With r²SCAN with a full core hole, we obtain for the mean spectrum of 32 random O atoms in amorphous phase of In-Ga-Zn-O with 5:1:6 cation stoichiometry (defect-free, 1 eV broadening, energy scale calibrated to ZnO's measured peak) (remark: not checked against measurements; a learned potential made the glass) a peak cross-section of the O K-edge absorption (the only peak) of 0.91 Mb.
With r²SCAN with half a core hole, we obtain for an O atom (neighbours Ga at 1.85 Å (which has 4 O), Ga at 1.89 Å (4 O), Zn at 1.98 Å (4 O)) in amorphous phase of In-Ga-Zn-O with 1:3:2 cation stoichiometry (defect-free, quenched sample 1, 1 eV broadening, energy scale calibrated to ZnO's measured peak) (remark: not checked against measurements; a learned potential made the glass) a peak cross-section of the O K-edge absorption (1st of 2 peaks) of 1.43 Mb and a peak cross-section of the O K-edge absorption (2nd of 2 peaks) of 0.77 Mb.
Calculations on an O atom (of a hydroxyl; neighbours Zn at 2.02 Å (which has 4 O), In at 2.25 Å (5 O), In at 2.40 Å (5 O); H at 0.992 Å; 0.99 Å from the defect) at interstitial H (charge +1; as a hydroxyl; nearest metals Zn at 2.5 Å, In at 2.6 Å, Ga at 2.6 Å, In at 2.7 Å and In at 3.0 Å) in amorphous In-Ga-Zn oxide (In:Ga:Zn = 4:1:1) (1 eV broadening, energy scale calibrated to ZnO's measured peak) with LAK with a full core hole on r²SCAN geometries (remark: not checked against measurements; a learned potential made the glass) yield a peak cross-section of the O K-edge absorption (1st of 2 peaks) of 1.02 Mb and a peak cross-section of the O K-edge absorption (2nd of 2 peaks) of 1.38 Mb.
With LAK with a full core hole on r²SCAN geometries, we obtain for an O atom (neighbours Zn at 1.96 Å (which has 4 O), Zn at 1.97 Å (4 O), Zn at 2.04 Å (4 O), In at 2.10 Å (6 O)) in In-Zn-O in the amorphous phase (In:Zn at. ratio 1:3) (defect-free, quenched sample 3, 1 eV broadening, energy scale calibrated to ZnO's measured peak) (remark: not checked against measurements; a learned potential made the glass) a peak cross-section of the O K-edge absorption (1st of 3 peaks) of 0.84 Mb, a peak cross-section of the O K-edge absorption (2nd of 3 peaks) of 0.83 Mb and a peak cross-section of the O K-edge absorption (3rd of 3 peaks) of 0.32 Mb.
Calculations on an O atom (neighbours Zn at 1.89 Å (which has 4 O), Zn at 1.95 Å (5 O), In at 2.02 Å (5 O); 3.09 Å from the defect) at an O vacancy (charge +2; the missing O was bonded to 1 In, 1 Ga and 2 Zn; nearest metals In at 2.4 Å, Zn at 2.4 Å, Ga at 2.6 Å, Zn at 3.0 Å and Zn at 3.2 Å) in InGaZnO4 (amorphous, quench rate = 270 K/ps) (1 eV broadening, energy scale calibrated to ZnO's measured peak) with r²SCAN with half a core hole (remark: not checked against measurements; a learned potential made the glass) yield a peak cross-section of the O K-edge absorption (1st of 3 peaks) of 0.88 Mb, a peak cross-section of the O K-edge absorption (2nd of 3 peaks) of 0.74 Mb and a peak cross-section of the O K-edge absorption (3rd of 3 peaks) of 0.88 Mb.
Calculations on an O atom (neighbours Ga at 1.94 Å (which has 4 O), In at 2.07 Å (4 O), In at 2.19 Å (6 O), In at 2.30 Å (6 O)) in amorphous phase of In-Ga-Zn-O with 3:1:1 cation stoichiometry (defect-free, quenched sample 2, 1 eV broadening, energy scale calibrated to ZnO's measured peak) with r²SCAN with a full core hole (remark: not checked against measurements; a learned potential made the glass) yield a peak cross-section of the O K-edge absorption (1st of 2 peaks) of 1.04 Mb and a peak cross-section of the O K-edge absorption (2nd of 2 peaks) of 0.87 Mb.
Calculations on an O atom (of a hydroxyl; neighbours In at 2.18 Å (which has 5 O), In at 2.19 Å (5 O); H at 0.982 Å; 0.98 Å from the defect) at interstitial H (charge +1; as a hydroxyl; nearest metals In at 2.6 Å, In at 2.6 Å, In at 3.0 Å, In at 3.1 Å and In at 3.2 Å) in amorphous In-Ga-Zn oxide (In:Ga:Zn = 10:1:1) (1 eV broadening, energy scale calibrated to ZnO's measured peak) with LAK with a full core hole on r²SCAN geometries (remark: not checked against measurements; a learned potential made the glass; includes a lasting rearrangement of the glass) yield a peak cross-section of the O K-edge absorption (1st of 2 peaks) of 1.21 Mb and a peak cross-section of the O K-edge absorption (2nd of 2 peaks) of 1.04 Mb.
Calculations on an O atom (neighbours Ga at 1.91 Å (which has 4 O), Zn at 1.93 Å (4 O), Zn at 2.01 Å (4 O), Zn at 2.11 Å (4 O)) in amorphous phase of In-Ga-Zn-O with 1:3:6 cation stoichiometry (defect-free, quenched sample 4, 1 eV broadening, energy scale calibrated to ZnO's measured peak) with LAK with a full core hole on r²SCAN geometries (remark: not checked against measurements; a learned potential made the glass) yield a peak cross-section of the O K-edge absorption (1st of 3 peaks) of 1.13 Mb, a peak cross-section of the O K-edge absorption (2nd of 3 peaks) of 0.89 Mb and a peak cross-section of the O K-edge absorption (3rd of 3 peaks) of 0.50 Mb.